DFT results

[MS2] cubic KRbWCl6 in F-43m (remark: doubtful: it includes the strain energy of another functional's geometry): energy of mixing from Rb2WCl6 and K2WCl6 in the Fm-3m structure = 1.095 meV/atom